First-principles data

Calculations on Mg8 Pt6 Sc1 in R3̄, no. 148 with DFT (r2SCAN) yield an electric field gradient V_zz at Sc of 4.86 ×10²¹ V/m², an asymmetry parameter η of the Sc EFG tensor of 0.00, a size of the Sc NMR quadrupolar coupling C_Q of 25.8 MHz and a max. NQR freq. (Sc) of 5.54 MHz.